| formula | symmetry | method | remark | E$_f$ [eV/atom] |
|---|---|---|---|---|
| TaBiP$_2$O$_{10}$ | Pm | r2SCAN | doubtful: it includes the strain energy of another functional's geometry | -1.7 |
| Ag$_2$Cu$_3$Se$_4$ | P$\bar{4}$3m | PBEsol+D3(BJ) | doubtful: it includes the strain energy of another functional's geometry | 0.1 |